Q: What does DFT (PBEsol) give for the (210) surface plane of Zr2N (space group #136)?
A: The E_surf is 2.1 J/m^2.